{"compound": "FeTlAs", "space_group": "P4/mmm, no. 123", "method": "PBE", "largest atomic moment [μB]": 1.78, "magnetisation [T]": 0.00, "size of the spin polarisation at Fermi level [%]": 0.0, "lead of parallel spins over the best other order [meV per magnetic atom]": -51}
{"compound": "AgCd2Xe2I5", "space_group": "Cm, no. 8", "method": "r2SCAN+D4", "calculated band gap [eV]": 2.20}
{"compound": "Pb3Br2F4", "space_group": "Cmme, no. 67", "method": "the learned potential PET-MAD, at its own relaxed structure and not DFT's", "volume by a learned potential [Å³ per atom]": 21.52, "formation energy by a learned potential [eV per atom]": -2.026, "energy above rivals by a learned potential [meV per atom]": 63}
{"compound": "Li5Cr2H12", "space_group": "C2/m", "method": "r²SCAN", "net moment [μB per atom]": 0.00}
{"compound": "Ba2CeMoO6", "space_group": "I4/m, no. 87", "method": "r2SCAN+U", "calculated least direct gap [eV]": 1.22}
{"compound": "BaCu2Te2", "space_group": "I4/mmm, no. 139", "method": "HSE06", "calculated band gap [eV]": 0.81}
{"compound": "MgSiAsP", "space_group": "Pmc21, no. 26", "method": "r2SCAN+rVV10", "density [g/cm³]": 2.98, "energy above competing phases [meV/atom]": 33, "cohesive energy [eV/atom]": 3.74}
{"compound": "LiNi3Fe2O8", "space_group": "R-3m", "method": "r2SCAN+U", "calculated band gap [eV]": 0.74}
{"compound": "Gd2Ir2CuSi3", "space_group": "Amm2, no. 38", "method": "r²SCAN", "volume [Å³ per atom]": 17.5}
{"compound": "Ca2LaTi2N5", "space_group": "I4/mmm", "method": "r²SCAN", "net moment [μB per atom]": 0.00}
{"compound": "La2CdS2I4", "space_group": "R-3m, no. 166", "method": "DD-r2SCANH with spin-orbit coupling", "calculated band gap [eV]": 3.54}
{"compound": "Mg5As2Te2", "space_group": "P-3m1", "method": "HSE06", "calculated band gap [eV]": 1.49}
{"compound": "RbFe(SeO3)2", "space_group": "P63mc, no. 186", "method": "r2SCAN+U", "volume [Å³ per atom]": 17.4}
{"compound": "Pt4AlSi", "space_group": "P4/nmm, no. 129", "method": "r²SCAN", "resistivity at 300 K [μΩ cm]": 2.8}
{"compound": "cubic K2ReBr6", "method": "HSE06+D3", "largest atomic moment [μB]": 2.01, "magnetisation [T]": 0.00, "lead of parallel spins over the best other order [meV per magnetic atom]": -17}
{"compound": "Y3Ir8B6", "space_group": "Fmmm, no. 69", "method": "r²SCAN", "volume [Å³ per atom]": 13.6}
{"compound": "Ti3Pt3Sn2Ge", "space_group": "P3m1", "method": "r²SCAN", "density [g/cm³]": 10.08, "cohesive energy [eV/atom]": 5.54}
{"compound": "DyRh2Be2", "space_group": "P-3m1", "method": "PBE", "remark": "4f levels left out", "calculated band gap [eV]": 0.00}
{"compound": "EuNi5As3", "space_group": "Cmcm", "method": "r²SCAN", "volume [Å³ per atom]": 14.7}
{"compound": "YTh2S4", "space_group": "P4/mmm, no. 123", "method": "r²SCAN", "volume [Å³ per atom]": 25.3}
{"compound": "NiC6I2", "space_group": "R-3m, no. 166", "method": "r2SCAN+rVV10", "volume [Å³ per atom]": 17.3}
{"compound": "RhCu2", "space_group": "P-3m1, no. 164", "method": "isotropic Eliashberg theory in PBEsol", "superconducting temperature by isotropic Eliashberg theory [K]": 0.0}
{"compound": "CaCoO(AsO4)", "space_group": "P-1, no. 2", "system": "without spin polarization", "method": "r²SCAN", "calculated band gap [eV]": 0.07}
{"compound": "Tl2HgSnS4", "space_group": "I-42m, no. 121", "method": "HSEsol", "calculated least direct gap [eV]": 1.35, "calculated band gap with spin-orbit coupling [eV]": 1.13, "density [g/cm³]": 7.07, "energy above competing phases [meV/atom]": 21, "measured": "density = 6.876 g/cm³ (tetragonal, calculated from X-ray cell)"}